First-principles data

Calculations on Ta$_2$PtAl$_3$(10$\bar{1}$0) surface (P6$_3$/mmc, no. 194) (13.4 Å film) with SOGGA (remark: doubtful: it includes the strain energy of another functional's geometry) yield a surface energy per unit area of 2.4 J m⁻².
With GGA-PBEsol, we obtain for neutral C in an interstitial position (C$_{i}$) in CaAu$_2$Zn$_5$ (Immm, no. 71) (24-atom cell, from the pure elements) a defect formation energy of 2.5 eV.
With HSE06, we obtain for silicon dioxide (Cmc2$_1$, no. 36) a computed largest energy gap near the Fermi level of 7.301 eV and a computed energy separation between the highest filled and lowest empty states of 7.301 eV. In experiments on SiO2 (phase not stated), the band gap is 9.0 eV (300 K).
Calculations on Cd4S3Te (Cm) with r²SCAN (remark: doubtful) yield a hole conductivity effective mass (directional harmonic mean) of 0.345 m_e.
Calculations on a neutral Zn-on-Fe antisite (14-fold site) in Fe8Zn (I4/mmm) (27-atom cell, Zn-rich) with r²SCAN yield a defect formation energy of 0.1 eV.
Calculations on UIrSi$_3$(1 0 0) surface (I4mm, no. 107) (4.1 Å film) with PBEsol+SOC yield a surface energy per unit area of 1.6 J m⁻².
Calculations on HgSn$_3$SbAs(1 0 0) surface (P2$_1$/m, no. 11) (8.7 Å film) with GGA-PBEsol yield an electronic density of states near the Fermi level (within about 0.2 eV) of 0.351 states/eV per atom.
Calculations on CaCuPtGe$_2$ (I$\bar{4}$m2, no. 119) with GGA-PBEsol yield an electronic density of states near the Fermi level (within about 0.4 eV) of 0.442 states/eV per atom.
Calculations on the (010) surface of NiCu2Al2 (Cm) (5.3 Å film) with HSE06 yield a vacuum work function of 4.4 eV.
With GGA-PBEsol, we obtain for KInSe (Cmcm, no. 63) a heat of formation of -0.8 eV per atom.
Calculations on CuCd$_2$GaS$_4$(0 1 0) surface (Cm, no. 8) (7.8 Å film) with HSE06 yield a computed direct band gap of 2.107 eV.
Calculations on Ti$_4$CoNiAl$_5$ (Pm, no. 6) with r²SCAN yield a bulk modulus B of 125 GPa.